Calculated properties

Task: estimate the HSE06 result for a Zr-for-La substitution in LaSrAsSe [#160].
Answer: transition level above valence band (+1/0) 1.35 eV and transition level below conduction band (+1/0) 0.02 eV